Simulation summary

Within r²SCAN, an O atom (bonded to 2 In and 2 Zn; 3.39 Å from the defect) at an O vacancy (charge 0; the missing O was bonded to 1 In, 1 Ga and 1 Zn; nearest metals Ga at 1.4 Å, Zn at 1.8 Å, In at 2.2 Å, Zn at 3.0 Å and In at 3.5 Å) in InGaZnO4 in a low-density amorphous state at 5.24 g/cm³ (remark: not checked against measurements; a learned potential made the glass; with the core hole its sign may differ) is found to have an initial-state O 1s binding energy relative to the average for oxygen in the defect-free film of -0.31 eV and an O 1s BE shift (initial state only, same atom, defective minus pristine) of 0.01 eV.